PtSbS4 in C2/m
functional: r²SCAN+rVV10
calculated monolayer bandgap E_g: 0.00 eV

PbS in Pnma
functional: DFT-HSE06
calculated monolayer bandgap E_g: 2.36 eV

AgMnCl4 (silver manganese chloride) in C2/c, No. 15
functional: DFT-HSE06
calculated monolayer bandgap E_g: 1.47 eV

indium(I) fluoride in P4/nmm, No. 129
functional: DFT-HSE06
calculated monolayer bandgap E_g: 2.86 eV